SnO2 (space group P3221) / DFT (PBEsol) / density 5.003 g cm⁻³ / average nearest-neighbor distance ⟨dNN⟩ 1.954 Å / unit cell dimension a 5.259 Å / c-axis lattice parameter 6.264 Å / average nearest-neighbor distance at the 4-coordinate Sn site 1.960 Å; vs measured: SnO2 (cassiterite, P42/mnm): density 6.95 g/cm³ (single crystal)
NbWAl6 (space group Cmmm) / r2SCAN meta-GGA / density 5.973 g cm⁻³ / average nearest-neighbor distance ⟨dNN⟩ 2.689 Å / unit cell dimension a 5.383 Å / b 8.409 Å / c-axis lattice parameter 5.388 Å / average nearest-neighbor distance at the 12-coordinate W site 2.787 Å